First-principles data

Task: estimate the HSE12s result for the (100) surface of CsK2Au2 (space group Cmc21) (5.1 Å film) (remark: doubtful: it includes the strain energy of another functional's geometry).
Answer: surface energy 0.1 J/m²

Task: estimate the rVV10 result for a neutral vacancy on the manganese sublattice (V_Mn) in MnCl₂Br₂ (space group #2) (30-atom host supercell, chemical potentials taken from the elemental phases).
Answer: defect formation energy 3.5 eV

Task: estimate the DFT (r2SCAN) result for the (0001) surface of Ti4Al3 (space group P63/m) (6.7 Å film).
Answer: density of states within about 0.2 eV of the Fermi level 1.093 states/eV per atom

Task: estimate the DFT (PBEsol) result for Ni₃Pd (space group #12).
Answer: density of states within about 0.2 eV of the Fermi level 1.632 states/eV per atom, mean Fermi velocity 2.384 10⁵ m/s, spin polarisation near the Fermi level -79.33 %, shear modulus (Hill average) 91.31 GPa, Young's modulus (Hill average) 240.4 GPa and largest spin moment on one atom 0.731 μB

Task: estimate the SOGGA result for the (1 1 0) surface of Zn₅Zr₄Hf (space group #123) (d_slab = 4.6 Å) (remark: doubtful: it includes the strain energy of another functional's geometry).
Answer: surface energy 2.0 J/m²

Task: estimate the DFT (PBEsol) result for the (112̄0) surface of NiFe₂Mn (space group #187) (d_slab = 3.7 Å).
Answer: density of states within about 0.2 eV of the Fermi level 1.251 states/eV per atom and spin polarisation near the Fermi level -28.97 %

Task: estimate the DFT (r2SCAN) result for a neutral vacancy on the ruthenium sublattice (V_Ru) (next to 2 Co and 10 Ru) in CoRu₅ (space group #155) (cell size N_atoms = 24) (remark: doubtful).
Answer: net spin moment of the cell 6.102 μB

Q: What does hybrid DFT (HSE06) give for a neutral gallium antisite on the lanthanum site (Ga_La) (14-fold site) in SnGa₂La₅ (space group #140) (32-atom host supercell, chemical potentials taken from the elemental phases) (remark: doubtful: it includes the strain energy of another functional's geometry)?
A: The defect formation energy is 0.5 eV.

Task: estimate the DFT-LDA result for the (1 1 1) surface of cubic titanium trialuminide (d_slab = 6.8 Å).
Answer: work function 4.7 eV

Task: estimate the DFT (r2SCAN) result for BiYO₄ (space group #13).
Answer: volume 13 Å³ per atom

Task: estimate the PBEsol+DMFT result for a free-standing 2D crystal of CoFeTe₄ (space group #10) (thickness of 2 layers).
Answer: largest lasting moment of a d shell in the paramagnet 1.528 μB, largest instantaneous moment of a d shell 2.117 μB and mass enhancement of the quasiparticles 2.608

Q: What does optPBE-vdW give for Mo₁₀Si₅P (space group #97)?
A: The density of states within about 0.4 eV of the Fermi level is 0.718 states/eV per atom.

Q: What does DFT (PBEsol) give for Pt₄Nb₃TaSi₄ (space group #6)?
A: The density of states within about 0.4 eV of the Fermi level is 0.564 states/eV per atom and the energy of mixing from NbPtSi and TaPtSi in the Pnma structure is -1.452 meV/atom.

Q: What does HSE12 give for the (110) surface of BaSr4Ca8 (space group C2/m) (10.3 Å film)?
A: The calculated band gap is 0.0 eV.

Task: estimate the hybrid DFT (HSE06) result for the (100) surface of In2Ga3As2Sb3 (space group Imm2) (8.6 Å film).
Answer: calculated band gap 1.0 eV

Task: estimate the DFT (r2SCAN) result for Ag substituting for Rh (14-fold site) in Y2Rh5As2 (space group P4/mmm) (1 in 20).
Answer: substitution energy 0.1 eV

Task: estimate the DFT (PBEsol) result for a neutral scandium antisite on the lithium site (Sc_Li) in Ti₂ScLiO₆ (space group #146) (40-atom host supercell, chemical potentials taken from the elemental phases).
Answer: defect formation energy -1.6 eV

Task: estimate the HLE17 result for phosphorus replacing tellurium (P_Te) in Zn₃HgS₃Te (space group #156) (sublattice concentration 1/4) (remark: doubtful: the moment doesn't fit the electron count, so bands are partly filled on this k-mesh).
Answer: net spin moment of the cell 0.582 μB and largest spin moment on one atom 0.100 μB

Q: What does DFT-LDA give for the (1 0 0) surface of Al₂CuNi₃ (space group #65) (d_slab = 6.9 Å) (remark: doubtful: it includes the strain energy of another functional's geometry)?
A: The surface energy is 2.4 J/m².

Q: What does DFT (r2SCAN) give for a neutral yttrium antisite on the tin site (Y_Sn) in SnYLa₂ (space group #123) (cell size N_atoms = 32)?
A: The mean outward shift of the defect site's first shell of neighbours is 0.053 Å and the largest shift of a host atom is 0.122 Å.

Q: What does SevenNet-0 (machine-learned potential) give for K₃Cs₃Te₂SSe₃ (space group #146)?
A: The volume is 43 Å³ per atom.

Task: estimate the SCAN+rVV10 result for S substituting for C (site 1 of 2) in graphite (C) (space group P63/mmc) (1 in 48) (remark: doubtful: the cell's symmetry or starting geometry may have kept it from a lower structure).
Answer: substitution energy 5.3 eV

Q: What does hybrid DFT (HSE06) give for the (0 1 0) surface of VLiRb₂S₄ (space group #70) (d_slab = 16.3 Å)?
A: The ionization potential is 5.6 eV.

Task: estimate the DFT (r2SCAN) result for a neutral gallium antisite on the iron site (Ga_Fe) (site 1 of 2) in Ga₅Co₈Fe₃ (space group #166) (48-atom host supercell, chemical potentials taken from the elemental phases).
Answer: defect formation energy 0.6 eV

Task: estimate the r²SCAN+D3(BJ)-ATM+SOC result for the (0 0 1) surface of InPt₄ (space group #74) (d_slab = 6.9 Å).
Answer: work function 4.6 eV

Task: estimate the DFT (PBEsol) result for the (10-10) surface of CaZnPb (space group P63mc) (12.2 Å film).
Answer: surface energy 1.1 J/m²

Task: estimate the DFT (r2SCAN) result for Bi₂CoLa₄ (space group #65).
Answer: elastic Debye temperature 154.9 K

Task: estimate the PET-MAD-S 1.6 (machine-learned potential) result for a neutral vacancy on the platinum sublattice (V_Pt) (5-fold site) in Al₄NiPt₃La₂ (space group #115) (30-atom host supercell, chemical potentials taken from the elemental phases).
Answer: defect formation energy 3.1 eV

Task: estimate the BEEF-vdW result for the (1 1 0) surface of AgNiPt₄ (space group #123) (d_slab = 3.9 Å).
Answer: net moment 0.2 μB per atom

Q: What does DFT (PBEsol) give for the neutral zinc self-interstitial (Znᵢ) in ZnLaSi (space group #194) (24-atom host supercell, chemical potentials taken from the elemental phases)?
A: The defect formation energy is 1.1 eV.

Task: estimate the SCAN result for a free-standing 2D crystal of ZrHfS₆ (remark: doubtful).
Answer: electron affinity 4.9 eV

Q: What does HISS give for Au₂Ir₆TaY₇ (space group #139) (middle dopant–dopant configuration) (remark: doubtful: it includes the strain energy of another functional's geometry)?
A: The interaction energy of the pair (negative for attraction) is 0.089 eV.